Simulation summary

Calculations on the (20-1) surface of La3RuGe3 in C2/m with r2SCAN yield a ΔE_ads of undissociated CH4 at the r²SCAN level of -0.16 eV.
Experimentally, HfO2 (monoclinic, P21/c) has a cohesive energy of 7.6959 eV per atom (0 K). Experimentally, HfO2 (phase not stated) has a density of 10.2 g/cm³. Calculations on tetragonal HfO2 in P4_2/nmc, #137 with r2SCAN+rVV10 yield a calculated density of 10.61 g/cc, an E_compound − E_competing phases of 41 meV per atom and a cohesive energy per atom of 7.95 eV per atom.
Calculations on a neutral missing O atom (V_O) in orthorhombic WSiO5 in Pnma, #62 (oxygen-rich environment) with r2SCAN yield a defect formation energy of 4.75 eV.
Calculations on In3Se4 in R-3m with r2SCAN yield a magnetization M of 0.00 Bohr magnetons per atom.
Calculations on a substitutional Pd impurity at the In site (Pd_In) in orthorhombic AgInS2 with r2SCAN, against HSE06's band edges yield a donor depth below Ec of 1.14 eV, an acceptor ionisation energy (EA − EV) of 1.14 eV and a depth ΔE of the deepest defect level from the closer of Ec and Ev of 0.47 eV.
With r2SCAN, we obtain for the (11-22) face of hexagonal ThFe4Co in P-6m2, #187 a surface formation energy of 2.12 J/m².
Calculations on the (112) face of tetragonal ThGa2 in I4_1/amd, #141 with RPBE yield a non-dissociative CO2 adsorption energy with the RPBE functional of -1.26 eV.
With PBEsol, we obtain for ScVB4 in P6/mmm a heat of formation of -0.90 eV per atom.
With HSE06, we obtain for Sr-hardystonite (Sr2ZnSi2O7) a theoretical min. direct gap of 6.28 eV.
When BaTa2O6 (hexagonal, P6/mmm) is measured, the density is 7.65 g/cm³ (experimental density). When BaTa2O6 (tetragonal, P4/mbm) is measured, the band gap is 3.8 eV. With B3LYP, we obtain for trigonal BaTa2O6 in P-31m, #162 a theoretical min. direct gap of 6.25 eV, a calculated density of 6.82 g/cc and an E_compound − E_competing phases of -65 meV per atom.
Calculations on the (10-1) face of monoclinic Pd5Se4 in P2_1/c, #14 with r2SCAN+rVV10 yield a work function of 5.28 eV.
Calculations on hexagonal Sc2MgN in P6_3/mmc, #194 with PBEsol yield a calculated density of 3.05 g/cc, an E_compound − E_competing phases of 30 meV per atom and a total DOS at the Fermi energy of 1.01 per eV per atom.
Calculations on orthorhombic MgCo2Mn2O8 in Imm2, #44 with r2SCAN+U yield a heat of formation of -1.79 eV per atom.
In the lab, Fe (Im-3m) shows an ordered moment of 2.175 μB (α, for Fe, 300 K, spin moment) and a saturation magnetisation of 2.15 T (purified). With r2SCAN, we obtain for α-Fe a largest site-resolved magnetic moment of 2.81 μ_B, a saturation magnetic polarisation Js of 2.63 T, an abs((N_↑ − N_↓)/(N_↑ + N_↓)) at EF of 65 % and a FM stabilisation energy against the most favourable competing order of 357 meV per magnetic atom.
Calculations on the (110) face of tetragonal TiVN in P4/nmm, #129 with r2SCAN yield a surface formation energy of 2.24 J/m².
With r2SCAN+rVV10, we obtain for CeAsS in Pnma an atomic volume of 22.6 A^3/atom.
With PBEsol, we obtain for orthorhombic Sr3Pt2Zn in Pnma, #62 a calculated density of 7.41 g/cc, an E_compound − E_competing phases of 15 meV per atom and a total DOS at the Fermi energy of 0.43 per eV per atom.
Calculations on UCoNi in Imma with r2SCAN yield a magnetization M of 0.00 Bohr magnetons per atom.
With r2SCAN+rVV10, we obtain for tetragonal KAg2PS4 in I-42m, #121 a degree of elongation of the equilibrium particle shape of 1, a flatness of the crystal's equilibrium form of 1.02, a percentage of total facet area from the dominant form in the equilibrium morphology of 47 %, a mean surface energy of the equilibrium morphology of 0.37 J/m², a formation energy E_f of 5 nm NPs of -0.525 eV per atom and an equilibrium crystal shape (ECS) sphericity Ψ of 0.90.
Calculations on rhombohedral Hf3TiN4 in R-3m, #166 with r2SCAN yield a modulus of elasticity in shear of 175 GPa and a modulus of elasticity in tension of 434 GPa.
With r2SCAN+rVV10, we obtain for hexagonal Pr3TaO4Cl6 in P6_3/m, #176 a heat of formation of -3.09 eV per atom.
With PBEsol, we obtain for CaPt2Zn4 in P42/mnm a modulus of elasticity in shear of 28 GPa and a modulus of elasticity in tension of 78 GPa.
With r2SCAN, we obtain for orthorhombic Cr3Ni5 in Cmmm, #65 a heat of formation of 0.03 eV per atom.
With r2SCAN, we obtain for the (0001) face of rhombohedral Sc5N4 in R-3m, #166 (remark: on (0001), next to Sc) a dissociative chemisorption energy of H2 with fragments on neighbouring sites at the r²SCAN level of -2.51 eV.